DFT results

| Formula | Symmetry | Method | Result |
|---|---|---|---|
| manganese ruthenium arsenide MnRuAs₂ | Pmn2₁, #31 | r2SCAN | quadrupole coupling size (Ru) 21.0 MHz; highest NQR line (Ru) 5.91 MHz |
| Li-Sr compound Li₂₃Sr₆ | Fm3̄m, #225 | r2SCAN | field gradient Vzz (Sr) 1.02 ×10²¹ V/m²; field gradient's asymmetry (Sr) 0.00; quadrupole coupling size (Sr) 7.49 MHz; highest NQR line (Sr) 1.25 MHz |